Computed values

## the gas-phase dissociation Rh(NMe2)3⁺ → Rh(NMe2)2 + NMe2⁺
ωB97M-V//ωB97X-D3(BJ) results
remark: not checked against measurements; a structure keeps a stray imaginary mode; a ground state's spin is unsure; the ion is taken intact, though it has a lower isomer
dissociation energy at 0 K: 4.25 eV

## gas-phase dissociation B(allyl)Cl2 → B(allyl)Cl + Cl
B2GP-PLYP-D3(BJ)//ωB97X-D3(BJ) results
remark: not checked against measurements
bond dissociation energy at 0 K: 4.57 eV

## monoclinic P21/c phase of ZrO2 with 6.25 cat.% Si and an uncompensated O-vacancy site fraction of 1.56%, unstressed, disorder represented by a single Zr30Si2O63 quasirandom cell
r2SCAN+rVV10 results
remark: not checked against measurements
energy relative to the polar Pca21 phase: -25.4 meV per formula unit

## O/TiN(111) (1 ML in bulk-continuation N sites, 1/3 of the O present as OH), surface N atom (bonded to 6 Ti; 2.3 Å below the surface's top heavy atom; one of 12 alike)
r2SCAN+rVV10 results
remark: an idealized termination
shortest bond length N-Ti: 2.03 Å
longest bond length N-Ti: 2.13 Å

## Si32C16O48H32 model of organosilicate glass (SiCOH) in which one bridge in four is CH2, reaction Si-O + HBr → Si-Br + H-O of one molecule with one Si-O bond, a single typical 1.6 Å bond between the attacked Si (bound to 4 O) and the leaving O (bound to 2 Si, bond angle 158°)
rev-vdW-DF2 on r2SCAN+rVV10 geometries results
remark: the same calculation in r2SCAN+rVV10 missed its lab check on reaction energies; the glass is a bond-switching model; the attacked bond doesn't fully break
reaction energy (from the free gas and the empty glass, negative if favourable): 1.19 eV

## zinc blende AlN with Ca on 8.33% of the cation sites and Zr on 8.33% of the cation sites, stress-free, one quasi-random Al40Ca4Zr4N48 cell
r2SCAN meta-GGA results
remark: not checked against measurements
energy relative to the wurtzite phase: 62.1 meV per formula unit

## aqueous equilibrium [SbCl3(H2O)] + Cl⁻ ⇌ [SbCl4(H2O)]⁻
r2SCAN-D4/SMD//B3LYP-D4 with 12 explicit outer waters results
remark: the same calculation in ωB97M-V/SMD missed its lab check; the method's mean absolute error on like measurements is 1.9 log units
log10 of the binding constant at 25 °C: 0.1

## gas-phase dissociative electron attachment e⁻ + Al(CH2tBu)Cl2 → AlCl2 + CH2tBu⁻
ωB97M-V//ωB97X-D3(BJ) results
remark: not checked against measurements
thermochemical threshold energy at 0 K: 3.43 eV

## the reaction Rh(CO)2* → Rh(CO)* + CO* on Rh(211)
rev-vdW-DF2 results
remark: this method missed its lab check
activation barrier from the adsorbed reactant: 0.19 eV

## gas-phase reaction CoCp(CO) + SiF(OH)(OSiH3)2 → CoH(OSiF(OSiH3)2)Cp(CO), second reactant: a molecular model of a silanol beside a fluoride; surface modeled: silica
ωB97X-D3(BJ) results
remark: a species has a lower, rearranged form
Hirshfeld charge on the Co in the product: 0.13 e

## amorphous InGaZnO4 of low density (4.75 g/cm³), O atom (bonded to 3 In and 1 Zn; 2.37 Å from the defect) at interstitial H (charge -1; as H on metal; nearest metals Zn at 1.7 Å, In at 2.2 Å, In at 2.2 Å, Ga at 2.9 Å and In at 3.3 Å)
HSE06 on r2SCAN geometries results
remark: such values missed their lab check; a learned potential made the glass; usually not the lowest form at this charge; includes a lasting rearrangement of the glass; the sign means little, as η is near 1
quadrupole coupling C_Q of ¹⁷O: -2.44 MHz

## HfF4(100) with one added HfF4 unit, reaction Hf(PMe3)2* + 4 F* → HfF4(PMe3)2(g) at the added Hf atom (originally bonded to 6 F), 1.52 nm² cell
RPBE//r2SCAN+rVV10 results
remark: not checked against measurements; a state may be metastable
desorption energy of the etch product: 0.22 eV